When a neutral Yb vacancy in YbCu2 (P63/mmc) (36-atom cell) is calculated with r²SCAN (remark: doubtful: the average over energy may be far from the value at the Fermi level itself, and can even change the other way), the electronic density of states near the Fermi level (within about 0.4 eV) is 2.913 states/eV per atom. When antimony substituting for bismuth (SbBi) in BiNi2Sc4Zr (Fmmm, No. 69) (substitution level 1/4) is calculated with optB86b-vdW, the electronic density of states near the Fermi level (within about 0.4 eV) is 1.117 states/eV per atom. We ran r2SCAN+SOC on Ti3PtC2 (P63/mmc) and found that its electronic density of states near the Fermi level (within about 0.4 eV) is 0.502 states/eV per atom. When rhenium substituting for zirconium (ReZr) (12-fold site) in Te4Zr5 (I4/m, No. 87) (substitution level 1/15) is calculated with WC, the electronic density of states near the Fermi level (within about 0.4 eV) is 0.630 states/eV per atom.